DFT results

## PbBrCl (R-3m)
HSE results
computed VBM–CBM gap: 3.48 eV